DFT results

Q: What does GLLB-SC give for wurtzite AlN (P63mc) (+1% biaxial strain in the (0001) plane)?
A: The mean electron mass is 0.32 m_e.